Calculated properties

compound & symmetry & case & functional & remark & result \\
\hline
In5Ga2P7 & R3m & Ru substituting for Ga (site 2 of 2), 1 in 6 & PBEsol & doubtful: it relaxed to a cell whose proportions differ from the given one's by over 8% & calculated energy gap between occupied and unoccupied states 0.000 eV \\
Tl₂SrO₂ & #166 & Hg(Tl) defect, substituted fraction x = 1/14 & SCAN0 & - & calculated energy gap between occupied and unoccupied states 1.866 eV; net spin magnetic moment per cell 1 μB; maximum site-projected spin moment 0.288 μB \\
Al₂In₄NP₅ & #6 & Sn(P) defect (site 4 of 5), substituted fraction x = 1/10 & HSE06 & - & calculated energy gap between occupied and unoccupied states 0.000 eV \\
Al₂GaIn₅As₈ & #6 & neutral V(In) defect (site 3 of 5), supercell of 32 atoms & HISS & doubtful: the moment doesn't fit the electron count, so bands are partly filled on this k-mesh & calculated energy gap between occupied and unoccupied states 0.000 eV; net spin magnetic moment per cell 2.004 μB; maximum site-projected spin moment 0.436 μB \\
stannite SnZnCu₂Se₄ & - & - & HSE06 & - & calculated energy gap between occupied and unoccupied states 0.640 eV \\
SnGe₅ & #4 & neutral V(Ge) defect (site 4 of 5), supercell of 24 atoms & HSE06 & - & calculated energy gap between occupied and unoccupied states 0.120 eV \\
AlGa₃NAs₃ & #25 & Cd(Ga) defect (site 3 of 3), substituted fraction x = 1/12 & rVV10 & - & calculated energy gap between occupied and unoccupied states 0.000 eV \\
Ag2Cd4Tl2S7Cl & Cm & close pair & HSE06 & - & calculated energy gap between occupied and unoccupied states 0.869 eV \\
Zn₃HgSe₃Te & #156 & neutral Oᵢ defect, supercell of 32 atoms & HLE16 & - & calculated energy gap between occupied and unoccupied states 0.000 eV \\
CdAs₂ & #98 & Bi(As) defect, 25% Bi doping & LDA & - & calculated energy gap between occupied and unoccupied states 0.000 eV \\
Sn₂CdMg₃O₈ & #12 & Nb(Sn) defect, substituted fraction x = 1/4 & HISS & - & calculated energy gap between occupied and unoccupied states 2.066 eV; net spin magnetic moment per cell 1 μB \\
SnZnSb₂ & #122 & Cd(Sn) defect, substituted fraction x = 1/8 & MS0 & - & calculated energy gap between occupied and unoccupied states 0.000 eV \\
K3NaFe2O8 & P-3m1 & Ru substituting for Fe, 1 in 6 & DD-RSH-CAM & - & calculated energy gap between occupied and unoccupied states 3.736 eV; net spin magnetic moment per cell 12 μB; maximum site-projected spin moment 3.096 μB \\
Fe₄Bi₃LaO₁₂ & #6 & - & SOGGA & doubtful: the moment doesn't fit the electron count, so bands are partly filled on this k-mesh & calculated energy gap between occupied and unoccupied states 0.000 eV \\
keatite (SiO₂) & - & Zn(Si) defect (site 1 of 2), substituted fraction x = 1/12 & DD-PBE0 & - & calculated energy gap between occupied and unoccupied states 4.659 eV; net spin magnetic moment per cell 2 μB; maximum site-projected spin moment 0.447 μB \\
MgCu2O4 & I41/amd & neutral F interstitial, 28-atom cell & PBEsol & - & calculated energy gap between occupied and unoccupied states 0.000 eV \\
VCa₂O₃ & #71 & N(O) defect (site 1 of 2), substituted fraction x = 1/24 & PBEsol & - & calculated energy gap between occupied and unoccupied states 0.101 eV \\
Hg₄SSe₃ & #31 & - & MS1 & - & calculated energy gap between occupied and unoccupied states 0.000 eV \\
SnPbSe₂ & #129 & - & WC & doubtful: the k-points may have missed a band edge, or a crossing of bands & calculated energy gap between occupied and unoccupied states 0.063 eV \\
Ga₃In₂PSb₄ & #8 & Se(Sb) defect (next to 1 Ga and 3 In), substituted fraction x = 1/12 & AM05 & - & calculated energy gap between occupied and unoccupied states 0.000 eV \\
stannite SnZnCu₂S₄ & - & Ag(Zn) defect, substituted fraction x = 1/4 & BEEF-vdW & - & calculated energy gap between occupied and unoccupied states 0.000 eV \\
TlK & #64 & neutral V(Tl) defect (4-fold site), supercell of 24 atoms & HSE06 & - & calculated energy gap between occupied and unoccupied states 0.000 eV \\
MgNiF5 & C2/c & - & GW (G0W0 from r²SCAN) & not the ground state & calculated energy gap between occupied and unoccupied states 3.513 eV \\
Sn₂Si₂Ge₃ & #1 & - & LDA & - & calculated energy gap between occupied and unoccupied states 0.000 eV \\
SnSi₁₃ & #119 & neutral V(Si) defect (site 3 of 7), supercell of 28 atoms & HSE06 & - & calculated energy gap between occupied and unoccupied states 0.000 eV \\
AgTlI2 & I4/mcm & neutral I interstitial, 32-atom cell & PBEsol & - & calculated energy gap between occupied and unoccupied states 0.145 eV \\
HfSiC₂ & #115 & Sb(Si) defect, substituted fraction x = 1/8 & vdW-DF3-opt1 & - & calculated energy gap between occupied and unoccupied states 0.000 eV \\
KO2Cl & Cmcm & P substituting for O, 6.25% P & r²SCANh & - & calculated energy gap between occupied and unoccupied states 2.031 eV; net spin magnetic moment per cell 1 μB; maximum site-projected spin moment 0.346 μB \\
In3Ga3AlAs7 & P1 & neutral Al-on-As antisite (site 5 of 7), 28-atom cell & LDA & - & calculated energy gap between occupied and unoccupied states 0.000 eV \\
KNa2AsS4 & I-42m & neutral As-on-Na antisite, 32-atom cell & DD-PBE0 & - & calculated energy gap between occupied and unoccupied states 2.387 eV \\
AlHg₂CuSe₄ & #82 & Pb(Al) defect, substituted fraction x = 1/4 & LDA & - & calculated energy gap between occupied and unoccupied states 0.000 eV \\
Cr₂VScO₆ & #146 & - & r²SCAN+rVV10 & - & calculated energy gap between occupied and unoccupied states 0.000 eV \\